First-principles data

| formula | space group | method | shear modulus [GPa] | Young's modulus E [GPa] |
|---|---|---|---|---|
| TiS | P63/mmc | r2SCAN+rVV10 | 87 | 218 |
| F3 I1 O1 | P2$_1$2$_1$2$_1$, orthorhombic | r2SCAN+D4 | 12 | 28 |